formula  symmetry  method  calculated surface E_g with a semi-local functional [eV]
tetragonal AgBaFTe  P4/nmm, tetragonal  a search for surface states (r2SCAN+rVV10)  1.77
orthorhombic Ag₃PSe₄  Pmn2₁, orthorhombic  a search for surface states (r2SCAN+rVV10)  0.75